First-principles data

[PBEsol] a-SiO2 (4.1 OH/nm²), band of the Si-O stretch of OH bonded to Si (3 modes per cell) at the reacting site before the step O-H* + O-Hf(OH)3* → (O)2Hf(OH)2* + H2O (earlier: HfCl4 binds at O-H and loses Cl as HCl, then H2O replaces the grafted group's Cl with OH, releasing HCl (three times)), 1.5 nm² surface cell (remark: not checked against measurements; one small patch, and a learned potential made the glass; rough, from few k-points): infrared intensity (per cell, summed over both in-plane directions) = 450 km/mol
[PBEsol] Si (001) (2×1 phase, H-capped elsewhere), band of the Si-H stretch of SiH bonded to three Si (one mode per cell) at the reacting site after the step H2O(g) → OH* + H* (at the two atoms of one dimer (bare Si and bare Ge)), 2.4 nm² surface cell (remark: not checked against measurements; the product may have lower forms): infrared intensity (per cell, field normal to the surface) = 18 km/mol
[r²SCAN+rVV10] a-InGaZnO4 (6.9 OH/nm²), band of the Ga-O stretch of O bonded to Ga and Si (one mode per cell) at the reacting site before the step O-SiH2(NHtBu)* + H2O → O-SiH2(OH)* + tBuNH2 (earlier: SiH2(NHtBu)2 binds at O-H and loses NHtBu as tBuNH2), 1.2 nm² surface cell (remark: not checked against measurements; one small patch, and a learned potential made the glass): infrared intensity (per cell, field normal to the surface) = 0.9 km/mol
[r²SCAN+rVV10] β-Si3N4(0001) with 6.0 NH2 and 6.0 NH per nm², band of the antisymmetric N-H stretch of weakly hydrogen-bonded NH2 bonded to Hf and Si (one mode per cell) at the reacting site after the step N-Hf(NH2)(NEtMe)2* + NH3 → N-Hf(NH2)2(NEtMe)* + HNEtMe (earlier: Hf(NEtMe)4 binds at N-H and loses NEtMe as HNEtMe, then NH3 replaces the grafted group's NEtMe with NH2, releasing HNEtMe), 1.5 nm² cell (remark: not checked against measurements; the product may have lower forms): infrared intensity (per cell, field normal to the surface) = 0.3 km/mol
[r²SCAN+rVV10] clean Ir(111) surface, band of the bend of IrH bonded to 9 Ir and Si (the higher in wavenumber of 2 such; one mode per cell) at the reacting site before the step SiH2Cl* → SiH2* + Cl* (earlier: SiH2Cl2 dissociates at its bond to Cl), 1.0 nm² surface cell (remark: not checked against measurements; one H had left the Si atom beforehand, which the equation doesn't show): infrared intensity (per cell, field normal to the surface) = 3.5 km/mol